Computed values

Task: estimate the LDA result for YMgAl (P-62m).
Answer: formation energy -0.34 eV per atom